DFT results

a-InGaZnO4 cooled at a rate of 3 × 10¹² K/s, In atom (bonded to 6 O; 3.77 Å from the defect) at an O vacancy holding one H (charge +1; as H on metal; the missing O was bonded to 2 Ga and 1 Zn; nearest metals Ga at 1.8 Å, Ga at 2.0 Å, Zn at 2.7 Å, Zn at 2.9 Å and Zn at 3.2 Å) / HSE06 on r2SCAN geometries (remark: such values missed their lab check, which had only other elements; a learned potential made the glass) / C_Q(¹¹⁵In): -210 MHz